Simulation summary

formula & symmetry & theory & remark & ΔH$_{mix}$ relative to KHfCl$_{3}$ (P63/mmc) and KHfBr$_{3}$ (P63/mmc) [meV/atom] \\
\hline
Hf$_{2}$K$_{2}$BrCl$_{5}$ & Amm2, #38 & MACE-MPA-0 (machine-learned potential) & doubtful: the cell and its end members may not have kept one structure & -16.02 \\